First-principles data

When In4Hf2PbO12 (indium hafnium lead oxide) [No. 1] is calculated with SCAN (remark: doubtful: it includes the strain energy of another functional's geometry), the formation energy is -2.33 eV per atom.